crystal	functional	remark	result	expt.
Os (101̄0) (P6₃/mmc) contact on Sr₄As₂O (110) (I4/mmm)	r2SCAN+rVV10 with HSE06 band edges	this method failed a lab check: a barrier's change between two metals on one substrate	electron Schottky barrier 0.260 eV; hole Schottky barrier 1.49 eV	-
TaN (101̄0) (P6̄m2) contact on ScNiBi (100) (F4̄3m)	r2SCAN+rVV10 with HSE06 band edges	this method failed a lab check: a barrier's change between two metals on one substrate	electron Schottky barrier 0.400 eV; hole Schottky barrier -0.196 eV	-
C (0001) (P6₃/mmc) contact on CaF₂ (111) (Fm3̄m)	r2SCAN+rVV10 with HSE06 band edges	this method failed a lab check: a barrier's change between two metals on one substrate	electron Schottky barrier 4.38 eV; hole Schottky barrier 5.11 eV	-
PdCu₃ (110) (Pm3̄m) contact on RbO (011) (Immm)	r2SCAN+rVV10 with HSE06 band edges	this method failed a lab check: a barrier's change between two metals on one substrate	electron Schottky barrier 2.01 eV; hole Schottky barrier 1.49 eV	-
Ag (111) (Fm3̄m) contact on SnS₂ (0001) (P3̄m1)	r2SCAN+rVV10 with HSE06 band edges	this method failed a lab check: a barrier's change between two metals on one substrate	electron Schottky barrier 0.210 eV; hole Schottky barrier 2.07 eV	-
P63/mmc Ru(10-10) on P3121 B2O3(01-11)	r2SCAN+rVV10 with HSE06 band edges	this method failed a lab check: a barrier's change between two metals on one substrate	electron Schottky barrier 3.31 eV; hole Schottky barrier 5.20 eV	-
Mo deposited on GaP (100)	r2SCAN with HSE06 band edges	this method failed a lab check: a barrier's change between two contacts on one III–V crystal; this method failed a lab check: a barrier's change between two nitrides or other such compounds on Si or Ge	electron Schottky barrier 1.22 eV; hole Schottky barrier 1.01 eV	Mo on GaP: Schottky barrier for electrons = 1.13 eV (300 K, n-type, highest reported value)
Au (111) (Fm3̄m) contact on Cu₂ZnGeSe₄ (103) (I4̄2m)	r2SCAN+rVV10 with HSE06 band edges	this method failed a lab check: a barrier's change between two metals on one substrate	electron Schottky barrier 0.316 eV; hole Schottky barrier 0.479 eV	-
a-Si₀.₆Ga₀.₄O₁.₈/GaN gate stack	r2SCAN with hybrid band edges	a learned potential made the glass; this method failed a lab check: barrier for electrons	conduction band offset (insulator relative to the semiconductor) 2.26 eV	-
Cr deposited on GaAs (100)	r2SCAN with HSE06 band edges	this method failed a lab check: a barrier's change between two contacts on one III–V crystal; this method failed a lab check: a barrier's change between two nitrides or other such compounds on Si or Ge	electron Schottky barrier 0.641 eV; hole Schottky barrier 0.584 eV	Cr on GaAs: Schottky barrier for electrons = 0.8 eV (film, 1e+16 carriers per cm³, MOCVD-grown GaAs, metal deposited in UHV, I-V), Schottky barrier for holes = 0.56 eV (thick diode, I-V)
Y₄C₅ (110) (Pbam) contact on Lu₂Ti₂O₇ (100) (Fd3̄m)	r2SCAN+rVV10 with HSE06 band edges	this method failed a lab check: a barrier's change between two metals on one substrate	electron Schottky barrier 0.505 eV; hole Schottky barrier 3.77 eV	-
YMg (100) (Pm3̄m) contact on CaO (100) (Fm3̄m)	r2SCAN+rVV10 with HSE06 band edges	this method failed a lab check: a barrier's change between two metals on one substrate	electron Schottky barrier 0.330 eV; hole Schottky barrier 4.98 eV	-
Fm-3m Au(111) on Pna21 BeSiN2(010)	r2SCAN+rVV10 with HSE06 band edges	this method failed a lab check: a barrier's change between two metals on one substrate	electron Schottky barrier 3.80 eV; hole Schottky barrier 2.70 eV	-
Ag (111) (Fm3̄m) contact on CdSe (112̄0) (P6₃mc), lattice match 3	r2SCAN+rVV10 with HSE06 band edges	this method failed a lab check: a barrier's change between two metals on one substrate	electron Schottky barrier 0.180 eV; hole Schottky barrier 1.28 eV	Ag on CdSe: Schottky barrier for electrons = 0.43 eV (300 K, n-type)
Re (101̄0) (P6₃/mmc) contact on Ca₂Ge (001) (Pnma)	r2SCAN+rVV10 with HSE06 band edges	this method failed a lab check: a barrier's change between two metals on one substrate	electron Schottky barrier 0.698 eV; hole Schottky barrier -0.00375 eV	-
monolayer SnS on Nb(110)	r2SCAN+rVV10 with HSE06 band edges	the sheet didn't stay whole; this method failed a lab check: a barrier's change between two contacts, against spectra	electron Schottky barrier 1.14 eV; hole Schottky barrier 0.994 eV	-
In (101) deposited on rutile-type SiO₂ (110)	r2SCAN+rVV10 with HSE06 band edges	-	electron Schottky barrier 2.93 eV	-
Ru₅Si₃ (010) (Pbam) contact on Si (110) (Fd3̄m)	r2SCAN+rVV10 with HSE06 band edges	this method failed a lab check: a barrier's change between two metals on one substrate	electron Schottky barrier 0.773 eV; hole Schottky barrier 0.343 eV	-
Fm-3m Ag(100) on Fm-3m LiF(100), fit 2	r2SCAN+rVV10 with HSE06 band edges	this method failed a lab check: a barrier's change between two metals on one substrate	electron Schottky barrier 6.00 eV; hole Schottky barrier 5.85 eV	-
Al (100) (Fm3̄m) contact on BaSe (100) (Fm3̄m), lattice match 2	r2SCAN+rVV10 with HSE06 band edges	this method failed a lab check: a barrier's change between two metals on one substrate	electron Schottky barrier 0.775 eV; hole Schottky barrier 1.89 eV	-
ScPt (110) (Pm3̄m) contact on RbHgF₃ (100) (Pm3̄m), lattice match 2	r2SCAN+rVV10 with HSE06 band edges	this method failed a lab check: a barrier's change between two metals on one substrate	electron Schottky barrier 0.177 eV; hole Schottky barrier 2.05 eV	-
monolayer GeS on a TaSe₂ electrode	r2SCAN+rVV10 with HSE06 band edges	this method failed a lab check: a barrier's change between two contacts, against spectra	electron Schottky barrier 2.13 eV; hole Schottky barrier 0.272 eV	-
monolayer PtS2 on Au(111)	r2SCAN+rVV10 with HSE06 band edges	this method failed a lab check: a barrier's change between two contacts, against spectra	electron Schottky barrier 0.834 eV; hole Schottky barrier 1.82 eV	-
RuO₂ (100) (P4₂/mnm) contact on Mg₂NF (001) (I4₁/amd)	r2SCAN+rVV10 with HSE06 band edges	this method failed a lab check: a barrier's change between two metals on one substrate	electron Schottky barrier 2.88 eV; hole Schottky barrier 0.794 eV	-
Al (100) (Fm3̄m) contact on Pr₂O₂Te (103) (I4/mmm), lattice match 2	r2SCAN+rVV10 with HSE06 band edges	this method failed a lab check: a barrier's change between two metals on one substrate; 4f levels left out	electron Schottky barrier 0.885 eV; hole Schottky barrier 1.36 eV	-
Fm-3m Al(100) on Pnma InSbS3(001)	r2SCAN+rVV10 with HSE06 band edges	this method failed a lab check: a barrier's change between two metals on one substrate	electron Schottky barrier 0.710 eV; hole Schottky barrier 1.44 eV	-
Fd-3m LaRu2(100) on Cmc21 Ca3Ti2O7(100)	r2SCAN+rVV10 with HSE06 band edges	this method failed a lab check: a barrier's change between two metals on one substrate	electron Schottky barrier 0.288 eV; hole Schottky barrier 3.74 eV	-
monolayer WS₂ on a Ga (010) electrode	r2SCAN+rVV10 with HSE06 band edges	this method failed a lab check: a barrier's change between two contacts, against spectra	electron Schottky barrier 0.696 eV; hole Schottky barrier 1.37 eV	-
ZrH₂ (112) (I4/mmm) contact on ZnSb (010) (Pbca)	r2SCAN+rVV10 with HSE06 band edges	this method failed a lab check: a barrier's change between two metals on one substrate	electron Schottky barrier 0.388 eV; hole Schottky barrier 0.276 eV	-
Cmcm YGe(001) on Cmcm InPO4(011)	r2SCAN+rVV10 with HSE06 band edges	this method failed a lab check: a barrier's change between two metals on one substrate	electron Schottky barrier 0.872 eV; hole Schottky barrier 3.66 eV	-
I41/amd Sn(101) on F-43m BAs(111)B	r2SCAN+rVV10 with HSE06 band edges	this method failed a lab check: a barrier's change between two metals on one substrate	electron Schottky barrier 1.46 eV; hole Schottky barrier 0.295 eV	-
Cu (100) (Fm3̄m) contact on KNiF₃ (100) (Pm3̄m)	r2SCAN+rVV10 with HSE06 band edges	this method failed a lab check: a barrier's change between two metals on one substrate	electron Schottky barrier 2.77 eV; hole Schottky barrier 3.48 eV	-